SrAg2Te2 (I4/mmm) | DFT (PBEsol) | lowest ω_opt(Γ) (< 0 if imaginary) 58.66 cm⁻¹